crystal	space group	system	functional	remark	result
Pd1 Sn1 Ti6	No. 200	-	r²SCAN	-	a-axis length 5.131 Å
(110)-oriented Ca2 Sr1 Zn3 surface	No. 123	5.2 Å thin film	r²SCAN	-	surface energy γ 0.64 J m-2
Ag3 Al1 Sn4 Sr2	No. 21	-	PBEsol	-	electronic DOS in a window of about ±0.4 eV centered on the Fermi energy 0.267 states/eV per atom
Au2Zn3Sn2	P63/mmc	neutral Au interstitial, 42-atom cell, from the pure elements	vdW-DF-C09	doubtful: it includes the strain energy of another functional's geometry	formation energy E_f 0.24 eV